Simulation summary

crystal; space group; method; result
SSeSn2; Pmc21, #26; r2SCAN+rVV10; "in-plane electron mass 0.20 m₀; electron effective mass mn* (density of states) 0.48 m₀; CB effective density of states at room temperature 8.4e+18 cm^-3; splitting between the lowest and second-lowest conduction bands 0.59 eV; hole eff. mass 0.43 m₀; in-plane hole effective mass 0.33 m₀"
GaTeBr; Cmc21; r2SCAN+rVV10; "in-plane electron mass 0.32 m₀; electron effective mass mn* (density of states) 1.1 m₀; CB effective density of states at room temperature 2.8e+19 cm^-3; splitting between the lowest and second-lowest conduction bands 0.08 eV; hole eff. mass 0.77 m₀; in-plane hole effective mass 0.57 m₀"
RbNpI4; P-1; r2SCAN+rVV10; "in-plane electron mass 11 m₀; electron effective mass mn* (density of states) 11 m₀; CB effective density of states at room temperature 8.9e+20 cm^-3; splitting between the lowest CB and the next like-spin CB 0.01 eV; energy distance to the bottom of the conduction band of opposite spin 0.78 eV; hole eff. mass 4.4 m₀"
BiSeTe; C2/m, #12; r2SCAN+rVV10; "in-plane electron mass 0.54 m₀; electron effective mass mn* (density of states) 0.67 m₀; CB effective density of states at room temperature 1.4e+19 cm^-3; splitting between the lowest and second-lowest conduction bands 0.50 eV; hole eff. mass 0.27 m₀; in-plane hole effective mass 0.21 m₀"
monoclinic GeP; -; r2SCAN+rVV10; "in-plane electron mass 0.34 m₀; electron effective mass mn* (density of states) 0.79 m₀; CB effective density of states at room temperature 1.8e+19 cm^-3; splitting between the lowest and second-lowest conduction bands 0.24 eV; hole eff. mass 0.40 m₀; in-plane hole effective mass 0.75 m₀"
BrSeV; C2/m, #12; r2SCAN+rVV10; "in-plane electron mass 2.8 m₀; electron effective mass mn* (density of states) 3.5 m₀; CB effective density of states at room temperature 1.7e+20 cm^-3; splitting between the lowest CB and the next like-spin CB 0.00 eV; energy distance to the bottom of the conduction band of opposite spin 0.50 eV; hole eff. mass 3.0 m₀"
AuO3Se; P-1, #2; r2SCAN+rVV10; "in-plane electron mass 2.2 m₀; electron effective mass mn* (density of states) 3.6 m₀; CB effective density of states at room temperature 1.7e+20 cm^-3; splitting between the lowest and second-lowest conduction bands 2.21 eV; hole eff. mass 2.5 m₀; in-plane hole effective mass 4.5 m₀"
C14H14CoN2O8; P-1, #2; r2SCAN+rVV10; "in-plane electron mass 3.1 m₀; electron effective mass mn* (density of states) 4.0 m₀; CB effective density of states at room temperature 2e+20 cm^-3; splitting between the lowest CB and the next like-spin CB 0.23 eV; valence-band density-of-states effective mass 18 m₀; effective density of states in the valence band at room temperature 1.9e+21 cm^-3"